r2SCAN+U+rVV10 gives TiSn2O6 (space group P42/mnm) a net magnetic moment μ of 0.00 μB per atom.
r2SCAN+U predicts that Sr2Sb2O7 weberite has a net magnetic moment μ of 0.00 μB per atom.
r2SCAN+rVV10 predicts that ZnIn2Se2S2 (space group P-42m) has a net magnetic moment μ of 0.00 μB per atom.
r2SCAN+rVV10 predicts that ordered Mg0.25Cd0.75Se (space group No. 215) has a net magnetic moment μ of 0.00 μB per atom.
r²SCAN predicts that Ba7In3O2 (space group No. 65) (remark: the magnetic order is undecided) has a net magnetic moment μ of 0.05 μB per atom.
r²SCAN gives Ag6Zn7 (space group No. 166) a net magnetic moment μ of 0.00 μB per atom.
HSE06+D3 gives Au2SnSeS2 (space group No. 36) a net magnetic moment μ of 0.00 μB per atom.
r2SCAN+D4 predicts that Sb8Te9 (space group No. 166) has a net magnetic moment μ of 0.00 μB per atom.
r2SCAN+rVV10 predicts that LiTlIn2 (space group Fm-3m) has a net magnetic moment μ of 0.00 μB per atom.
HSE predicts that BeAl2SiN4 (space group I-42m) has a net magnetic moment μ of 0.00 μB per atom.
r²SCAN predicts that Tb2RhAl3 (space group No. 194) (remark: 4f moments left out) has a net magnetic moment μ of 0.00 μB per atom.
r²SCAN predicts that ThSiO4 (space group I41/amd) has a net magnetic moment μ of 0.00 μB per atom.